DFT results

According to the study of adsorption in BEEF-vdW (on RPBE's structures), orthorhombic Hf-Zn compound HfZn<sub>4</sub>(011) surface in Imma, no. 74 has a BEEF-vdW ensemble uncertainty in the H adsorption energy of 0.07 eV, a BEEF-vdW ensemble uncertainty in the N adsorption energy of 0.34 eV and a Bayesian error estimate (BEEF-vdW) for the difference in hydrogen and nitrogen adsorption energies of 0.33 eV.
According to the study of adsorption in BEEF-vdW (on RPBE's structures), orthorhombic vanadium gallium carbide V<sub>3</sub>GaC(130) surface in Cmcm, no. 63 has a BEEF-vdW ensemble uncertainty in the H adsorption energy of 0.07 eV.
At the the study of adsorption in BEEF-vdW (on RPBE's structures) level, tetragonal Ta-Zn-Ga compound TaZn<sub>2</sub>Ga(111) surface in P4/mmm, no. 123 shows a BEEF-vdW ensemble uncertainty in the H adsorption energy of 0.07 eV.
At the the study of adsorption in BEEF-vdW (on RPBE's structures) level, C11b Zr<sub>2</sub>Pd(001) surface shows a BEEF-vdW ensemble uncertainty in the H adsorption energy of 0.09 eV.
According to the study of adsorption in BEEF-vdW (on RPBE's structures), tetragonal Sr-Au-Ga compound SrAuGa<sub>6</sub>(100) surface in P4/mmm, no. 123 has a BEEF-vdW ensemble uncertainty in the H adsorption energy of 0.05 eV, a BEEF-vdW ensemble uncertainty in the O adsorption energy of 0.36 eV and a Bayesian error estimate (BEEF-vdW) for the difference in hydrogen and oxygen adsorption energies of 0.36 eV.